1. YNi2Te3 [P21/m]: r²SCAN formation energy -0.66 eV/atom
2. Cs3AcNp2Te6 [C2/m]: r²SCAN+rVV10 formation energy -1.55 eV/atom
3. AgMnScBr6 [P-31c]: r²SCAN+U+rVV10 formation energy -1.36 eV/atom
4. La3EuHf4O14 [R-3m]: r²SCAN formation energy -3.77 eV/atom
5. ScMn3C2 [Amm2]: r²SCAN formation energy -0.20 eV/atom
6. Fr2Pu3S6 [C2/m]: r²SCAN+rVV10 formation energy -1.90 eV/atom
7. Zn2(PO4)F [C2/c]: r²SCAN formation energy -2.25 eV/atom
8. AgScSeS [R3m]: r²SCAN formation energy -1.36 eV/atom
9. La2NIBr2 [C2/m]: r²SCAN+rVV10 formation energy -2.07 eV/atom
10. Zn3CoFe8O16 [P-4m2]: r²SCAN+U formation energy -1.68 eV/atom
11. TiVBi [I4/mmm]: r²SCAN+rVV10 formation energy -0.06 eV/atom
12. NbMn2Pt9 [P4/mmm]: r²SCAN formation energy -0.60 eV/atom
13. Tl4La3CeS8 [R-3m]: r²SCAN+rVV10 formation energy -1.72 eV/atom
14. TaPdAl [I4mm]: r²SCAN formation energy -0.56 eV/atom
15. Re4Xe3O10F14 [P-1]: r²SCAN+rVV10 formation energy -1.66 eV/atom
16. ZrTiIr2 [Cmcm]: r²SCAN formation energy -1.00 eV/atom